Computed values

crystal	symmetry	case	functional	remark	result
InNaSTe	Cc	lattice parameters set to NaGaSTe values	r2SCAN+SOC	-	computed band gap 2.21 eV
LaAg4In	F-43m	-	MACE-MPA-0 (machine-learned potential)	without LO-TO splitting	top optical phonon 195 cm-1